First-principles data

Task: estimate the GGA-PBEsol result for randomly placed Pt atoms on Rh sites in Rh (Fm-3m) (5.8 per 100 lattice sites).
Answer: shortest distance from Pt to the nearest Pt 2.70 Å, shortest distance from Pt to the nearest Rh 2.66 Å and shortest distance from Rh to the nearest Rh 2.63 Å